Calculated properties

When Hf2NiRu (P4/mmm) (on the lattice of Hf2RuRh) is calculated with DFT (PBEsol), the average nearest-neighbour interatomic distance is 2.782 Å and the average of the 8 shortest interatomic distances from the Ni site is 2.775 Å.
When tetragonal C2Sr (I4/mmm) is calculated with PBE0, the calculated band-gap energy is 3.61 eV.